Calculated properties

Cd₇Si₃Se₁₃ in R3, no. 146 was studied in r2SCAN+rVV10, where its formation energy equals -0.52 eV/atom. Within r2SCAN+D4, Bi₂Sb₂Te₃ in R3̄m, no. 166 is found to have a formation energy of -0.18 eV/atom. monazite-type CrLaO₄ was studied in r2SCAN+U, where its formation energy equals -2.79 eV/atom. Within r²SCAN, K2Cu3(SeO3)4 in P-1 is found to have a formation energy of -1.01 eV/atom. Within HSE, SiTe₂O₈ in P1̄, no. 2 is found to have a formation energy of -1.35 eV/atom. YLa₃O₆ in R3̄, no. 148 was studied in r²SCAN, where its formation energy equals -3.73 eV/atom. RhScO₃ in R3̄, no. 148 was studied in r²SCAN, where its formation energy equals -2.32 eV/atom. Within r²SCAN, ScGeO in P4/nmm is found to have a formation energy of -2.25 eV/atom. Sc₂PS in R3̄m, no. 166 was studied in r²SCAN, where its formation energy equals -1.96 eV/atom. Within GGA-PBEsol, Co2Ti10N5I3 in P-4m2 is found to have a formation energy of -1.15 eV/atom. Within r2SCAN+rVV10, B₄ON₃F in Cm, no. 8 is found to have a formation energy of -1.82 eV/atom. CdCN₂ in P6₃/mmc, no. 194 was studied in r2SCAN+D4, where its formation energy equals -0.04 eV/atom. Tl3TaTe4 in I-43m was studied in r2SCAN+rVV10, where its formation energy equals -0.35 eV/atom. Ca3YO4 in I4/mmm was studied in GGA-PBEsol, where its formation energy equals -3.01 eV/atom. FeTlO₂ in P2₁2₁2₁, no. 19 was studied in r2SCAN+U, where its formation energy equals -1.33 eV/atom. Within r²SCAN, Ge₄MoO₁₁ in P1̄, no. 2 is found to have a formation energy of -1.84 eV/atom. Within optB86b-vdW, Rb₃O in P6₃/mcm, no. 193 is found to have a formation energy of -0.82 eV/atom. Within r2SCAN+rVV10, Ag₂NOF₇ in P1, no. 1 is found to have a formation energy of -1.02 eV/atom. Al₂MgGeO₆ in R3, no. 146 was studied in r2SCAN+U, where its formation energy equals -2.88 eV/atom. TiHfSc₃N₅ in R3m, no. 160 was studied in GGA-PBEsol, where its formation energy equals -2.04 eV/atom. Mo₂BiNaO₆ in Fm3̄m, no. 225 was studied in r²SCAN, where its formation energy equals -1.74 eV/atom. Within HSEsol, Y₃LaGe₃ in R3c, no. 161 is found to have a formation energy of -0.99 eV/atom. La3Ru2P2O4 in I4/mmm was studied in r²SCAN, where its formation energy equals -2.56 eV/atom. BiIn₂Tl in P4/mmm, no. 123 was studied in r²SCAN, where its formation energy equals 0.03 eV/atom.